Computed values

CuKTe [P63/mmc], gap: own, wavelength: 589, thickness: 500 | r2SCAN+rVV10 | calculated absorption onset relative to the band gap 0.05 eV | calculated Kane energy at the minimum direct band gap 5.22 eV | variation of the optical absorption onset with polarisation 1.77 eV | absorption coefficient at 589 nm 8.40 per μm | maximum theoretical power conversion efficiency (PCE) of a solar absorber layer 500 nm thick 30.7 % | optical constant n at 589 nm 2.77